## cubic double perovskite barium yttrium niobate, -0.5% uniaxial strain along [111]
MACE-MPA-0+D3(BJ) (machine-learned potential) results
E_strain: 0.195 meV/atom
σ_uniaxial (tensile > 0): -0.823 GPa

## orthorhombic K2CuC2O6 (space group #43), at 3 GPa
HISS results
calculated VBM–CBM gap: 5.02 eV

## monoclinic Mo4WAl (space group #12), +2% biaxial strain in the (001) plane
hybrid DFT (HSE06) results
calculated VBM–CBM gap: 0.00 eV

## orthorhombic Co3GeSi (space group #63), -2.4% biaxial strain in the (001) plane
WC results
magnetic moment: 0.23 Bohr magnetons per atom

## hexagonal erbium monophosphide (space group #194)
PET-OMat-S (machine-learned potential) results
min. optical phonon freq. at Γ (imag. as negative): 63.87 1/cm

## tetragonal Y2PtZn (space group #123), on the lattice of Y2NiZn
hybrid DFT (HSE06) results
near-Fermi-level density of states (DOS, window half-width ≈ 0.2 eV): 0.455 states/eV per atom
mean Fermi speed: 5.419 10⁵ m/s
G_VRH: 46.96 GPa
Hill Young's modulus EH: 121.8 GPa
elastic stiffness coefficient c11: 164.0 GPa
elastic stiffness coefficient c12: 73.08 GPa

## monoclinic SnPtSSe3 (space group #8)
r²SCAN+D3(BJ) results
CBM effective mass: 0.46 m_e

## monoclinic Y2SSe2 (space group #12)
PET-MAD-S 1.6 (machine-learned potential) results
compression modulus: 45 GPa